Calculated properties

We ran r2SCAN+rVV10 on Sc2SnTe (I41/amd) and found that its shortest Sc–Sn distance is 2.89 angstrom and its shortest Sc–Te distance is 2.93 angstrom. When Sc8CSe3S3 (R-3m) is calculated with r2SCAN, the shortest Sc–C distance is 2.31 angstrom, the shortest Sc–S distance is 2.53 angstrom and the shortest Sc–Se distance is 2.72 angstrom. We ran r2SCAN on SrPbHgO2Cl2 (Cm) and found that its shortest Hg–O distance is 2.00 angstrom, its shortest Pb–O distance is 2.32 angstrom, its shortest Sr–O distance is 2.48 angstrom, its shortest Sr–Cl distance is 3.06 angstrom and its shortest Hg–Cl distance is 3.08 angstrom. When rhombohedral intermetallic CaMg2Au4Zn (R-3m, rhombohedral) is calculated with r2SCAN, the shortest Au–Zn distance is 2.62 angstrom, the shortest Mg–Au distance is 2.74 angstrom and the shortest Ca–Au distance is 3.11 angstrom. When monoclinic copper palladium oxide CuPd3O8 (C2/m, monoclinic) is calculated with r2SCAN+rVV10, the shortest Cu–O distance is 1.89 angstrom and the shortest Pd–O distance is 1.99 angstrom. We ran r2SCAN on rhombohedral sodium palladium rhodium oxide Na3PdRh3O8 (R-3m, rhombohedral) and found that its shortest Pd–O distance is 2.03 angstrom, its shortest Rh–O distance is 2.06 angstrom and its shortest Na–O distance is 2.37 angstrom. We ran r2SCAN on rhombohedral Th3CmO8 (R-3m, rhombohedral) and found that its Cm–O nearest-neighbor distance is 2.35 angstrom and its shortest Th–O distance is 2.41 angstrom. When monoclinic C14H14Cl2N4O4 (P2_1/c, monoclinic) is calculated with r2SCAN+rVV10, the shortest H–N distance is 1.01 angstrom, the shortest C–H distance is 1.08 angstrom, the shortest H–O distance is 1.08 angstrom, the shortest C–O distance is 1.23 angstrom, the minimum C–C interatomic distance is 1.33 angstrom and the shortest C–N distance is 1.34 angstrom. When cubic intermetallic Tm3Ni6Al2 (Im-3m, cubic) is calculated with r2SCAN, the shortest Ni–Al distance is 2.43 angstrom and the shortest Tm–Ni distance is 2.73 angstrom. When monoclinic C8H11N9O5 (P2_1/m, monoclinic) is calculated with r2SCAN+rVV10, the minimum N–N interatomic distance is 1.32 angstrom and the minimum C–C interatomic distance is 1.39 angstrom. We ran r2SCAN on tetragonal intermetallic Ce2IrIn8 (P4/mmm, tetragonal) and found that its shortest Ir–In distance is 2.77 angstrom, its minimum In–In interatomic distance is 2.94 angstrom and its shortest Ce–In distance is 3.27 angstrom. When cubic lead terbium oxide Pb2Tb2O7 (Fd-3m, cubic) is calculated with r2SCAN, the shortest Pb–O distance is 2.16 angstrom and the shortest Tb–O distance is 2.31 angstrom.